ωB97X-D3(BJ) predicts that the gas-phase silylation Rh(hfac)(CO)2 + SiHCl3 → Rh(SiCl3)(CO)2 + Hhfac (Hhfac: hexafluoroacetylacetone (enol), hfac: hexafluoroacetylacetonate) has a Rh-Si distance (new bond in the first product) of 2.24 Å, a Rh-Si Mayer bond order (new bond in the first product) of 0.88 and a Hirshfeld charge on the Rh in the first product of 0.06 e.